Simulation summary

| formula | symmetry | functional | result |
|---|---|---|---|
| IrCuBe2 | P4/mmm | DFT (r2SCAN) | phonon-limited resistivity at 300 K along the best direction in r2SCAN 5.92 μΩ cm; ratio of the highest to the lowest resistivity by direction in r2SCAN 1.77; phonon-limited resistivity at 77 K by Ziman's formula in r2SCAN 0.89 μΩ cm; rise of the phonon-limited resistivity with temperature at 300 K 0.41 % per K; Drude lifetime of the electrons at 300 K in r2SCAN 14.5 fs; plasma energy in r2SCAN 6.98 eV |
| Pd2AgBi | Fm-3m, cubic | DFT (r2SCAN) | formation energy -0.19 eV/atom |
| BaHgO2 | P-6m2 | hybrid DFT (HSE06) | electronic permittivity 3.36; lowest optical vibration at Γ 80 cm⁻¹; highest vibration at Γ, with the longitudinal shift 723 cm⁻¹ |
| Th2ReTc3 | P6_3/mmc, hexagonal | DFT (r2SCAN) | volume 19.4 Å³/atom |